{"compound": "the reaction W(C6H6)* + O* → W* + cyclo[CH(O)CHCHCHCHCH]* on W(110)", "method": "optB88-vdW//rev-vdW-DF2", "remark": "this method puts whole depositions too far uphill; an adsorbate's ring lies on the surface, and has nearly left its metal", "ΔE_rxn (species adsorbed separately) [eV]": 1.77}
{"compound": "SiHCH3* → CH3* + SiH* on the Sc/Si-terminated ScSi(010) surface (lattice parameters c < a < b)", "method": "optB88-vdW//rev-vdW-DF2", "remark": "not checked against measurements", "ΔE_rxn (species adsorbed separately) [eV]": -0.35}
{"compound": "hydroxylated wurtzite ZnO(0001) with 5.6 bridging OH/nm²", "system": "reaction OH* + H2S → SH* + H2O (surface group's replacement), 1.08 nm² surface cell", "method": "HSE06-D3(BJ)//r²SCAN+rVV10", "remark": "not checked against measurements; the polar slab has an unscreened field; the product isn't quite the equation's", "reaction energy from separated reactants to adsorbed products, before desorption [eV]": -1.99}
{"compound": "reaction Ni(CH3NC(CH3)NCH2)(Me-amd)* → Ni(Me-amd)* + CH3NC(CH3)NCH2* on Ni(111)", "system": "Me-amd: N,N'-dimethylacetamidinate", "method": "RPBE//rev-vdW-DF2", "remark": "this method puts whole depositions too far uphill", "ΔE_rxn (species adsorbed separately) [eV]": -0.65}
{"compound": "reaction CH* → C* + H* on Si-terminated tetragonal WSi2(112) precovered with 4.8 F per nm²", "system": "surface cell area 1.24 nm²", "method": "r²SCAN+rVV10//rev-vdW-DF2", "remark": "not checked against measurements; the surface itself rearranges", "ΔE_rxn (species adsorbed separately) [eV]": 1.18}
{"compound": "Si0.5Ge0.5(100)(2×1) with one F per dimer atom", "system": "etch step F(g) → F (on its neighbour Ge), with none of the surface's bonds parted, though Ge-Ge is stretched to 3.0 Å (the first reaction of F• near the Si-Ge back bond of (*Ge)2(*GeF)SiF), near the site: one Ge atom starts bonded to Si at 2.38, Ge at 2.44, Ge at 2.45, Ge at 2.45 Å, 1.22 nm² cell", "method": "HSE06-D3(BJ)//r²SCAN+rVV10", "remark": "not checked against measurements; its electronic state is in doubt; one random arrangement of the alloy", "reaction energy relative to the separated reactants [eV]": -2.43}
{"compound": "amorphous LaAlO3", "system": "reaction La-O + HBr → La-Br + H-O of one molecule with one La-O bond, at one 2.43 Å bond picked as typical, with the attacked La bonded to 8 O, and the leaving O to 4 La at angles of 103°, 105° and 110° to the bond", "method": "r²SCAN on r²SCAN+rVV10 geometries", "remark": "the same calculation in r2SCAN+rVV10 missed its lab check on reaction energies; a learned potential made the glass; other bonds change too; the search is unsure in glasses with a metal; the molecule falls apart with no barrier; the attacked bond doesn't fully break; includes a lasting rearrangement of the glass", "reaction energy relative to the gas-phase molecule and the pristine glass (negative = exothermic) [eV]": 0.81}
{"compound": "dissociation of adsorbed SiCl3OCH3 into adsorbed SiCl2OCH3 and adsorbed Cl on the Si-terminated (021) surface of ZrSi2 (c < a < b setting)", "method": "rev-vdW-DF2", "remark": "not checked against measurements; an adsorbed state has a lower form, perhaps behind a barrier", "ΔE_rxn (species adsorbed separately) [eV]": -1.87}
{"compound": "β-Si3N4(0001) surface with 6.0 NH2 groups and 6.0 NH groups per nm²", "system": "etch step (*N)2(*NH)Si(SH) + HCl(g) → (*N)2(*NH)SiCl + H2S(g) (HCl replacing SH), 1.50 nm² surface cell", "method": "HSE06-D3(BJ)//r²SCAN+rVV10 with a ωB97M-V cluster correction", "remark": "not checked against measurements", "reaction energy ΔE_r (free reactants → free products) [eV]": -0.35, "reaction energy from separated reactants to adsorbed products [eV]": -0.65, "desorption energy of the gas-phase product [eV]": 0.30}
{"compound": "cyclo[CH(SiCl3)CHCHCHCH]* → cyclo[CH(SiCl2)CHCHCHCH]* + Cl* on Si/Ti-terminated Ti5Si3(0001)", "method": "optB88-vdW//rev-vdW-DF2", "remark": "not checked against measurements; the program warned about an electronic state", "ΔE_rxn (species adsorbed separately) [eV]": -2.68}
{"compound": "F-terminated Ge(110) (one F per surface Ge atom)", "system": "etch step (*Ge)GeF3 + *Ge-F → *Ge + *Ge + GeF4(g) (GeF4 leaving, with a neighbour's F; once the site has reacted with 2 F2), 1.36 nm² surface cell", "method": "HSE06-D3(BJ)//r²SCAN+rVV10", "remark": "r2SCAN+rVV10 missed its lab check on desorption; may include the relief of strain in an etched pit; other bonds change too", "reaction energy for infinitely separated products [eV]": 0.64}
{"compound": "COH(ads) → CO(ads) + H(ads) on the Pt(111) surface", "method": "rev-vdW-DF2", "remark": "not checked against measurements", "ΔE_rxn (species adsorbed separately) [eV]": -0.48}
{"compound": "the reaction HfH(NH)Cl* → HfHCl* + NH* on Hf/N-terminated HfN(100)", "method": "rev-vdW-DF2", "remark": "this method puts whole depositions too far uphill", "ΔE_rxn (species adsorbed separately) [eV]": 1.87}
{"compound": "decomposition of adsorbed CH2C(CH)CH to adsorbed CH2CCH and adsorbed CH on Al/Ru-terminated RuAl(110)", "method": "rev-vdW-DF2", "remark": "not checked against measurements", "ΔE_rxn (species adsorbed separately) [eV]": -0.74}
{"compound": "the reaction CH3C(CH3)NC(CH2)NCH(CH2)CH2* → CH3C(CH2)NC(CH2)NCH(CH2)CH2* + H* on Ni/Si-terminated NiSi(010) (axes b < a < c)", "method": "rev-vdW-DF2", "remark": "not checked against measurements", "ΔE_rxn (species adsorbed separately) [eV]": -0.70}
{"compound": "SiH4* dissociating into SiH3* and H* on Ru/Si-terminated RuSi (CsCl type) (110) precovered with 3.1 PF3 per square nanometre", "system": "surface cell area 0.97 nm²", "method": "r²SCAN+rVV10//rev-vdW-DF2", "remark": "not checked against measurements", "ΔE_rxn (species adsorbed separately) [eV]": -0.23}